Simulation summary

When an ultrathin sheet of SeTeW (bilayer, 180° twist, Te on top of Se) is calculated with rev-vdW-DF2 (remark: doubtful), the valence band maximum below the vacuum level is 5.51 eV.

We ran r²SCAN on a sheet of Ga2SeS (two layers, parallel, Se over Ga) (remark: doubtful) and found that its valence band maximum below the vacuum level is 6.18 eV.